Calculated properties

According to PBE+D3(BJ), the N$_{S}$ defect in ordered GaTe$_{0.25}$Se$_{0.5}$S$_{0.25}$ [P3m1] (1 of 4 replaced) has a substitution energy of 2.4 eV. According to MS2, a neutral Ni-on-S antisite in pyrite-type NiS2 [Pa-3] (24-atom cell) has a density of states within about 0.4 eV of the Fermi level of 0.758 states/eV per atom.